First-principles data

When HfI4 adsorbed on non-crystalline Ta$_2$O$_5$ with 4.7 surface OH groups per square nanometer (slab cell with a surface area of 1.27 nm²) is calculated with transition-state theory on r2SCAN+rVV10 (remark: not checked against measurements; includes a surface proton's move; one patch of a glass that a learned potential made; the slab has a lower form), the Arrhenius activation energy of molecular desorption at 250 °C is 2.46 eV, the log10 of the desorption prefactor of the molecularly adsorbed species in s⁻¹ at 250 °C is 18.0, the log10 of the rate coefficient for molecular desorption in s⁻¹ at 150 °C is -11.4, the log10 of the rate coefficient for molecular desorption in s⁻¹ at 250 °C is -5.8, the log10 of the rate coefficient for molecular desorption in s⁻¹ at 350 °C is -2.0 and the log10 of the rate coefficient for molecular desorption in s⁻¹ at 450 °C is 0.8.
When tetrakis(dimethylamido)hafnium adsorbed on a full inhibitor layer of benzotriazole (bound by benzotriazole + OH* → C6H4N3* + H2O; 2.1 per nm²) on non-crystalline SiO$_2$ with 4.1 surface OH groups per square nanometer (slab cell with a surface area of 1.45 nm²) is calculated with transition-state theory on optB88-vdW//r2SCAN+rVV10 (remark: not checked against measurements; one patch of a glass that a learned potential made; the slab has a lower form; with estimated vibrations), the Arrhenius activation energy of molecular desorption at 250 °C is 1.12 eV, the log10 of the rate coefficient for molecular desorption in s⁻¹ at 150 °C is 5.7, the log10 of the rate coefficient for molecular desorption in s⁻¹ at 250 °C is 8.3 and the log10 of the rate coefficient for molecular desorption in s⁻¹ at 350 °C is 10.0.
We ran transition-state theory on ωB97M-V//r2SCAN+rVV10 on dicarbonyl(methylcyclopentadienyl)(nitrosyl)molybdenum adsorbed on a full inhibitor layer of acetic acid (bound by AcOH + OH* → C2H3O2* + H2O; 5.4 per nm²) on non-crystalline Al$_2$O$_3$ with 7.2 surface OH groups per square nanometer (slab cell with a surface area of 1.11 nm²) (remark: not checked against measurements; one patch of a glass that a learned potential made; the reference layer relaxed to a lower form; the slab has a lower form; with estimated vibrations) and found that its Arrhenius activation energy of molecular desorption at 250 °C is 0.65 eV, its log10 of the rate coefficient for molecular desorption in s⁻¹ at 150 °C is 10.1, its log10 of the rate coefficient for molecular desorption in s⁻¹ at 250 °C is 11.6 and its log10 of the rate coefficient for molecular desorption in s⁻¹ at 350 °C is 12.6.
We ran transition-state theory on r2SCAN+rVV10 on tetrakis(dimethylamido)hafnium adsorbed on a full inhibitor layer of bis(dimethylamino)dimethylsilane (bound by SiMe2(NMe2)2 → SiC4H12N* + C2H6N*; 1.1 per nm²) on TiN (100), bare (slab cell with a surface area of 1.78 nm²) (remark: not checked against measurements; with estimated vibrations) and found that its Arrhenius activation energy of molecular desorption at 250 °C is 0.74 eV, its log10 of the desorption prefactor of the molecularly adsorbed species in s⁻¹ at 250 °C is 19.1, its log10 of the rate coefficient for molecular desorption in s⁻¹ at 150 °C is 10.2, its log10 of the rate coefficient for molecular desorption in s⁻¹ at 250 °C is 11.9 and its log10 of the rate coefficient for molecular desorption in s⁻¹ at 350 °C is 13.1.
We ran transition-state theory on r2SCAN+rVV10 on bis(ethylcyclopentadienyl)ruthenium adsorbed on a full inhibitor layer of trimethoxy(propyl)silane (bound by Si(nPr)(OMe)3 + H* → SiC5H13O2* + CH4O; 2.5 per nm²), less one molecule per cell, on amorphous HfO2 with 6.7 OH per nm² (1.19 nm² cell) (remark: not checked against measurements; one patch of a glass that a learned potential made; with estimated vibrations) and found that its Arrhenius activation energy of molecular desorption at 250 °C is 0.90 eV, its log10 of the desorption prefactor of the molecularly adsorbed species in s⁻¹ at 250 °C is 18.2, its log10 of the rate coefficient for molecular desorption in s⁻¹ at 150 °C is 7.5, its log10 of the rate coefficient for molecular desorption in s⁻¹ at 250 °C is 9.5 and its log10 of the rate coefficient for molecular desorption in s⁻¹ at 350 °C is 10.9.
We ran transition-state theory on r2SCAN+rVV10 on Mo(CO)6 adsorbed on a full inhibitor layer of trimethoxy(propyl)silane (bound by Si(nPr)(OMe)3 → SiC5H13O2* + CH2O* + ½ H2; 2.0 per nm²) on W (110), bare (slab cell with a surface area of 1.48 nm²) (remark: not checked against measurements; with estimated vibrations) and found that its Arrhenius activation energy of molecular desorption at 250 °C is 0.52 eV, its log10 of the desorption prefactor of the molecularly adsorbed species in s⁻¹ at 250 °C is 16.4, its log10 of the rate coefficient for molecular desorption in s⁻¹ at 150 °C is 10.2, its log10 of the rate coefficient for molecular desorption in s⁻¹ at 250 °C is 11.4 and its log10 of the rate coefficient for molecular desorption in s⁻¹ at 350 °C is 12.2.
We ran transition-state theory on optB88-vdW//r2SCAN+rVV10 on TiCl4 adsorbed on Ru (0001), bare (slab cell with a surface area of 1.01 nm²) (remark: not checked against measurements) and found that its Arrhenius activation energy of molecular desorption at 250 °C is 2.79 eV, its log10 of the rate coefficient for molecular desorption in s⁻¹ at 150 °C is -16.0, its log10 of the rate coefficient for molecular desorption in s⁻¹ at 250 °C is -9.7, its log10 of the rate coefficient for molecular desorption in s⁻¹ at 350 °C is -5.4 and its log10 of the rate coefficient for molecular desorption in s⁻¹ at 450 °C is -2.3.
When tetrakis(dimethylamido)titanium adsorbed on a full inhibitor layer of acetylacetone (enol) (bound by Hacac + NH2* → C5H7O2* + NH3; 3.4 per nm²) on amorphous Si3N4 with 4.3 NH2 and 4.3 NH per nm² (1.16 nm² cell) is calculated with transition-state theory on optB88-vdW//r2SCAN+rVV10 (remark: not checked against measurements; one patch of a glass that a learned potential made; the slab has a lower form; with estimated vibrations), the Arrhenius activation energy of molecular desorption at 250 °C is 0.86 eV, the log10 of the rate coefficient for molecular desorption in s⁻¹ at 150 °C is 8.5, the log10 of the rate coefficient for molecular desorption in s⁻¹ at 250 °C is 10.5 and the log10 of the rate coefficient for molecular desorption in s⁻¹ at 350 °C is 11.8.